DFT results

compound	space group	system	theory	remark	result
Ta<sub>2</sub>V<sub>2</sub>N<sub>3</sub>	Fmmm	-	PET-OMat-S (machine-learned potential)	-	energy of mixing from V4N3 and Ta4N3 in the I4/mmm structure 2.626 meV/atom
CdZrF<sub>6</sub> (001) surface	Fm-3m	slab thickness = 16.9 Å	r²SCAN	-	ionization potential 10.19 eV
Pd<sub>2</sub>AgSb	-	(110)-oriented film, thickness: approx. 9 Å, indexing: ordered cell, substitution: Cu for outermost Ag	r²SCAN	-	work function 4.71 eV
Ca3Ni2Zn2Sb4	P-3m1	neutral Zn-on-Ca antisite (9-fold site), 33-atom cell	r²SCAN	-	density of states within about 0.4 eV of the Fermi level 0.484 states/eV per atom
ZrIr<sub>2</sub>In	P4/mmm	Va<sub>Zr</sub><sup>0</sup>, 32-atom supercell, referenced to the pure elements	HSE	doubtful: it includes the strain energy of another functional's geometry	defect formation energy 3.22 eV
Sr2Pd5P2	P4/mmm	neutral Sr vacancy (16-fold site), 36-atom cell, from the pure elements	BEEF-vdW	doubtful: it includes the strain energy of another functional's geometry	defect formation energy 3.10 eV
Na<sub>2</sub>MnGeO<sub>4</sub>	Pc	Sb<sub>Mn</sub>, substitution level 1/4	r²SCAN	-	lattice constant a 5.332 Å; lattice constant b 6.012 Å; lattice constant c 8.874 Å; mean distance from the doped site to its 4 nearest neighbours 2.219 Å; change in volume per atom 2.381 %
Hf<sub>3</sub>Au<sub>2</sub>CuAl<sub>3</sub> (10-10) surface	P-62m	slab thickness = 5.8 Å	HISS	-	work function 3.96 eV
TaTe<sub>2</sub>H	R3m	Va<sub>Te</sub><sup>0</sup> (site 1 of 2), supercell of 28 atoms	HSE06+D3(BJ)	-	computed widest gap near the Fermi level 0.730 eV; computed gap between filled and empty levels 0.730 eV
AuSbS2	P-1	(010) surface, 11.6 Å film	r²SCAN	-	electron affinity 4.39 eV
Ag2Al	Cm	(010) surface, 8.7 Å film	mBEEF	doubtful: it includes the strain energy of another functional's geometry	surface energy 0.94 J/m²
Ni<sub>2</sub>Ge<sub>3</sub>O<sub>8</sub> (110) surface	C2/m	slab thickness = 9.8 Å	PBEsol+DMFT	-	largest lasting moment of a d shell in the paramagnet 1.906 μB; largest instantaneous moment of a d shell 1.934 μB